formula, space group, system, functional, calculated band gap [eV]
Pt3Cd, P-6m2, -, r2SCAN meta-GGA, 0.0
AlSiP, P3m1, -, DFT (PBEsol), 0.9
Ba5CaGa2O2, I4/mmm, -, HSE06 hybrid DFT, 0.0
NaLiTeO4, I-4, -, r2SCAN meta-GGA, 3.5
Li2SrTe2, P-3m1, -, WC, 2.6
ZrSn6, Fm-3m, in the ZrIn6 lattice, DFT (PBEsol), 0.0
CaGa2O4, Cmcm, in the CaIn2O4 lattice, DSH, 3.7
Na3BiS4, I-42m, -, r2SCAN meta-GGA, 1.6
Zr2As, I4/mmm, +2% uniaxial strain along [001], DFT (PBEsol), 0.0
Al3N2As, P3m1, -, rev-vdW-DF2, 0.0
Cd3BeS2Se2, R3m, -, HSE06 hybrid DFT, 1.9
Nb2CdCl6, C2/m, -, SOGGA, 0.0